{"compound": "RuTh2", "space_group": "C2/m, monoclinic", "method": "r²SCAN", "K_0 [GPa]": 62}
{"compound": "Fe3B4", "space_group": "Immm, orthorhombic", "method": "r²SCAN", "K_0 [GPa]": 265}
{"compound": "antiperovskite Mg3AsN", "space_group": "Pm-3m", "method": "r2SCAN+rVV10", "K_0 [GPa]": 97}
{"compound": "stannite-type HgCu2GeTe4", "method": "r2SCAN+rVV10", "K_0 [GPa]": 55}
{"compound": "IrPtTe3", "space_group": "R-3m, rhombohedral", "method": "r2SCAN+rVV10", "K_0 [GPa]": 66}
{"compound": "Zr3GeO8", "space_group": "I-42m", "system": "no spin", "method": "r²SCAN", "K_0 [GPa]": 218}
{"compound": "Bi8Ni7FeY8", "space_group": "F-43m, cubic", "method": "r²SCAN", "K_0 [GPa]": 85}
{"compound": "Fe3Mg4PbP16O48", "space_group": "P-1, triclinic", "method": "r2SCAN+U", "K_0 [GPa]": 63}
{"compound": "RuIn2", "space_group": "P4/mmm", "method": "r²SCAN", "K_0 [GPa]": 116}
{"compound": "Be2Ni3Fe", "space_group": "P4/mmm, tetragonal", "method": "r²SCAN", "K_0 [GPa]": 195}
{"compound": "CdK2O2", "space_group": "Pbcn, orthorhombic", "method": "r²SCAN", "K_0 [GPa]": 47}
{"compound": "PdLi2Ge", "space_group": "F-43m, cubic", "method": "r2SCAN+rVV10", "K_0 [GPa]": 85}
{"compound": "W2TaSi6", "space_group": "C222, orthorhombic", "method": "r²SCAN", "K_0 [GPa]": 222}
{"compound": "GdNaI4", "space_group": "P2/c, monoclinic", "method": "r²SCAN", "K_0 [GPa]": 14}
{"compound": "Cu2Nd4O7", "space_group": "C2/m, monoclinic", "method": "r²SCAN", "K_0 [GPa]": 126}
{"compound": "NbLaGe3", "space_group": "P6_3/mmc, hexagonal", "method": "r2SCAN+rVV10", "K_0 [GPa]": 112}